Q: What does HSE06@PBE give for gamma-InSe?
A: The calculated energy gap is 0.85 eV.
When InSe (R3m) is measured, the band gap is 1.32 eV (rhombohedral, indirect).

Task: estimate the rev-vdW-DF2 result for monoclinic ordered GeS0.25Se0.75 in Pm, monoclinic (+1% axial strain in the [010] direction).
Answer: volume per atom 23.0 Å³ per atom